{"compound": "bare β-Ga2O3 (010) surface", "system": "surface Ga atom (bonded to 3 O, and to Br of the adsorbate; 0.1 Å below the adsorbate-free surface's top heavy atom; Ga-O 1.76 to 1.87 Å, Ga-adsorbate Br 2.57 Å) beside reacted HBr (split into Br (on Ga) and H (on O)), areal coverage of 0.73 per square nanometer", "method": "r2SCAN ΔSCF on r2SCAN+rVV10 geometries", "remark": "its lab check passed, but had no case like this; the surface is metastable, as it has a lower form; other products may be lower", "core-level Ga 2p3/2 binding-energy shift (relative to the substrate's own line) [eV]": 0.15, "initial-state part of the Ga 2p3/2 shift (relative to the substrate's own line) [eV]": 0.27, "final-state (screening) part of the Ga 2p3/2 shift (relative to the substrate's own line) [eV]": -0.12}